{"formula": "Re_4 cluster adsorbed on a freestanding MoS₂ monolayer with a top-side S vacancy concentration of 1/16", "xc": "r²SCAN+rVV10", "remark": "this method missed its lab check; reactions weren't searched for, so a lower one may exist", "energy of the surface-bond-breaking configuration relative to the lowest-energy intact configuration [eV]": -0.93}
{"formula": "layered hexagonal Zn₀.₆₇Mg₀.₃₃O with its layers held flat and S on 4.17% of the anion sites", "case": "stress-free, Zn₃₂Mg₁₆O₄₆S₂ SQS supercell, one configuration", "xc": "HSE06 on r²SCAN+rVV10 geometries", "remark": "not checked against measurements", "E − Ewz [meV per formula unit]": 91.0}
{"formula": "reaction Ti(N(CH3)2)2Cl2* → Ti(N(CH3)2)2Cl* + Cl* on Al-terminated Al3Ti(110) precovered with 2.9 N(CH3)2 per nm²", "case": "surface cell area 1.4 nm²", "xc": "rev-vdW-DF2", "remark": "this method missed its lab check on clean surfaces' barriers; the barrier may be too high, as the path starts above the reactants' lowest state; the program warned about an electronic state; the layer rearranges into a higher form than its reference, and a lower one may exist", "apparent activation barrier, referenced to the gas-phase reactant [eV]": -0.07, "ΔΔE_TS (covered − clean, each vs. gas phase) [eV]": 1.58}
{"formula": "amorphous Ga-Zn oxide (Ga:Zn = 2:1)", "case": "O atom (bonded to 2 Ga and 2 Zn; 2.88 Å from the defect) at interstitial H (charge -1; as a hydroxyl; nearest metals Ga at 2.2 Å, Ga at 2.2 Å, Zn at 2.4 Å, Ga at 2.9 Å and Ga at 3.1 Å)", "xc": "HSE06 on r²SCAN geometries", "remark": "such values missed their lab check; a learned potential made the glass; metals trap two of the electrons", "¹⁷O quadrupolar coupling constant C_Q [MHz]": 2.54}
{"formula": "cobalt metal (Co)", "sg": "Fm3̄m", "case": "pair of substitutional manganese (replacing cobalt) and interstitial hydrogen atoms, 108-site supercell, pair separation 1.84 Å, 4 common host neighbors, H coordinated by 5 Co", "xc": "r2SCAN", "magnetic moment on the Mn atom [Bohr magnetons]": 3.38, "magnetic moment on the H atom [Bohr magnetons]": 0.02}
{"formula": "ZrSiO4", "sg": "I41/amd", "case": "vacancy of Zr, charge -1, spin 1/2, about C1 symmetry, nucleus: Si with 4 O at 1.63 Å, 3.47 Å from the atom with the most spin", "xc": "PBEsol on HSE06 geometries", "remark": "this charge is never the stable one; the state is in doubt; the isotropic part lacks core polarization", "isotropic ²⁹Si hyperfine parameter A_iso [MHz]": 1.58, "²⁹Si anisotropic hyperfine parameter b (with A∥ = a + 2b) [MHz]": -0.27}
{"formula": "amorphous In-Zn-O with In:Zn = 2:1", "case": "O atom (neighbours Zn at 2.00 Å (which has 4 O), In at 2.19 Å (6 O), In at 2.27 Å (6 O), In at 2.28 Å (6 O)), defect-free, melt-quenched sample 6, broadened by 1 eV, energy scale aligned to the experimental peak of ZnO", "xc": "LAK with a full core hole on r²SCAN geometries", "remark": "such values missed their lab check; a learned potential made the glass", "O K-edge onset energy (σ = 0.25 Mb) [eV]": 531.56, "centroid energy of the O K-edge absorption spectrum between 528 and 548 eV [eV]": 538.12, "location of the 1st of 2 maxima in the O K-edge absorption cross-section [eV]": 533.6, "O K-edge absorption peak energy (2nd of 2 peaks) [eV]": 537.2}
{"formula": "buckled-dimer Si₀.₅Ge₀.₅(100)p(2×2) surface without adsorbates", "case": "Cl atom (bonded to Si of the surface; one of 2 alike) of reacted Cl2 (split into 2 × Cl (on Si)), areal coverage of 0.82 per square nanometer", "xc": "r²SCAN ΔSCF on r²SCAN+rVV10 geometries", "remark": "one random arrangement of the alloy; other products may be lower", "EB(Cl 2p3/2) (adsorbate-free surface E_vac = 0, calibrated to one experimental line) [eV]": 203.62}